First-principles data

Calculations on monoclinic Zn2Al2S5 [P21, no. 4] with DD-RSH-CAM with spin-orbit coupling yield a computed DD-RSH-CAM minimum direct gap minus fundamental gap of 0.00 eV. Calculations on monoclinic Sr2CaWO6 [P21/c, no. 14] with DD-RSH-CAM with spin-orbit coupling yield a computed DD-RSH-CAM minimum direct gap minus fundamental gap of 0.07 eV. With DD-RSH-CAM with spin-orbit coupling, we obtain for orthorhombic Ca3GaAs3 [Pnma, no. 62] a computed DD-RSH-CAM minimum direct gap minus fundamental gap of 0.00 eV. With DD-RSH-CAM with spin-orbit coupling, we obtain for Cs2HfO3 [Cmcm] a computed DD-RSH-CAM minimum direct gap minus fundamental gap of 0.02 eV. With DD-RSH-CAM with spin-orbit coupling, we obtain for orthorhombic Ba3Sr4O7 [Immm, no. 71] a computed DD-RSH-CAM minimum direct gap minus fundamental gap of 0.02 eV. Calculations on tetragonal Cs2MgBr4 [I4/mmm, no. 139] with DD-RSH-CAM with spin-orbit coupling yield a computed DD-RSH-CAM minimum direct gap minus fundamental gap of 0.12 eV. Calculations on tetragonal Zn4Se3S [I-42m, no. 121] with DD-RSH-CAM with spin-orbit coupling yield a computed DD-RSH-CAM minimum direct gap minus fundamental gap of 0.00 eV. Calculations on orthorhombic BiMg2O4 [Pmna, no. 53] with DD-RSH-CAM with spin-orbit coupling yield a computed DD-RSH-CAM minimum direct gap minus fundamental gap of 0.21 eV. With DD-RSH-CAM, we obtain for monoclinic aluminum chloride [C2/m, no. 12] a computed DD-RSH-CAM minimum direct gap minus fundamental gap of 0.06 eV. Calculations on BaCaGa4O8 [Imm2] with DD-RSH-CAM with spin-orbit coupling yield a computed DD-RSH-CAM minimum direct gap minus fundamental gap of 0.00 eV. With DD-RSH-CAM with spin-orbit coupling, we obtain for monoclinic Ag2ZnSiTeSe3 [Cm, no. 8] a computed DD-RSH-CAM minimum direct gap minus fundamental gap of 0.03 eV. With DD-RSH-CAM with spin-orbit coupling, we obtain for monoclinic Cd2TeO5 [C2/c, no. 15] a computed DD-RSH-CAM minimum direct gap minus fundamental gap of 0.00 eV.